When gas-phase dissociative attachment (e + InCl2(OSiH3) → SiH3O + InCl2⁻) is calculated with r2SCAN-D4//ωB97X-D3(BJ) (remark: not checked against measurements), the thermochemical threshold energy at 0 K is 0.23 eV.

When a Zn atom (bonded to 4 O at 1.88 to 2.01 Å) in amorphous oxide with a metal composition of In:Ga:Zn = 2:2:1 (defect-free, quenched sample 6) is calculated with r²SCAN (remark: such values missed their lab check; a learned potential made the glass), the quadrupole coupling C_Q of ⁶⁷Zn is 13.4 MHz and the field-gradient asymmetry η is 0.53.